MACE-MPA-0+D3(BJ) (machine-learned potential) run on ClH2I3Y2 (space group P3m1, no. 156) finished: E_form = -1.64 eV atom⁻¹